First-principles data

Ni substituting for Pd in PdPb2 in I4/mcm (1 in 8) was studied in WC (remark: doubtful: it includes the strain energy of another functional's geometry), where its substitutional energy equals 1.17 eV.
The (110) surface of ScAuGe in F-43m (8.9 Å film) was studied in DFT-r2SCAN (remark: doubtful: it includes the strain energy of another functional's geometry), where its specific surface energy equals 1.56 J m-2.
Mg(Ca)[0] in Bi2Mg2Ca in P-3m1 (supercell size: 30 atoms) was studied in HSE06@PBE, where its theoretical largest energy gap near the Fermi level equals 0.804 eV and its theoretical HOMO-LUMO energy gap ΔE_HL equals 0.804 eV.
A (11-20)-oriented surface of VNb3N4 in P-6m2 (5.8 Å slab) was studied in DFT-PBE (remark: doubtful: it includes the strain energy of another functional's geometry), where its specific surface energy equals 2.60 J m-2.
Cs2PtCl3I3 in R3m was studied in DFT-PBEsol, where its directionally averaged hole effective mass (harmonic mean) equals 1.208 mₑ.
Within DFT (LDA), a (111)-oriented surface of bcc Ta (4.7 Å slab) is found to have a density of states within about 0.2 eV of the Fermi energy of 0.858 states/eV per atom.
Si(Ga) in GaIn3TeSe3 in P3m1 (1/4 substitution) was studied in DFT (LDA) (remark: doubtful: it includes the strain energy of another functional's geometry), where its substitutional energy equals 1.32 eV.
V(Al)[0] (next to 2 Al, 4 Ni and 4 Ru) in Al3NiRu in I4mm (supercell size: 25 atoms) was studied in DFT-PBE, where its average outward relaxation of the first-neighbor shell around the defect equals 0.004 Å and its maximum host-atom displacement equals 0.479 Å.